At the hybrid DFT (HSE06) level, Ni on Zr's site in monoclinic ZrO2 (P21/c) (net spin 2 μB at charge +2 and 1 μB at charge +1, in a metastable form at charge +2) (remark: the same atoms are lower as another defect; the host itself traps this carrier about as well) shows a transition level above valence band (+2/+1) of 0.27 eV and a transition level below conduction band (+2/+1) of 5.02 eV.
At the vdW-DF2 level, MeOH adsorbed on bare tetragonal W2N(001), of the β-Mo2N type (molecular adsorption, coverage 0.68 nm⁻²) (remark: the surface is metastable, as it has a lower form) shows a shortest bond from adsorbate O to surface W of 2.28 Å.
According to r2SCAN+rVV10, the reaction O-H* + O-ZrCl3* → (O)2ZrCl2* + HCl (later ligand exchange; following O-H* + ZrCl4 → O-ZrCl3* + HCl; the grafted Zr is bonded to one O and two OH of the surface) on hexagonal La₂O₃(0001) hydroxylated to 10.0 OH/nm² (slab model with a 1.20 nm² lateral cell) (remark: this method missed its lab check on barriers; a lower path may exist; may be largely strain; other bonds change too) has an activation barrier of 1.88 eV and a reverse barrier (from an intermediate) of 0.75 eV.
At the r2SCAN+rVV10 on rescaled rev-vdW-DF2 geometries level, Sn on one Si site 0.3 Å below the Si-terminated C49-TiSi₂(021) surface (a < c < b setting) (remark: the same calculation in rev-vdW-DF2 missed its lab check on pure metals; the real surface would probably be partly covered by its own adatoms) shows a substitution energy (Sn taken from solid α-Sn, Si returned to solid Si) of -0.44 eV and a segregation energy (from the like site 5.1 Å deep, negative if this site is favored) of -1.72 eV.